Simulation summary

According to VASP (PBE+U), the (Li, O) defect pair in the Ga21In15N36 layer (d = 30 nm) has an electron capture barrier of 0.187 eV and a log10(τ_SRH) of -7.20 s.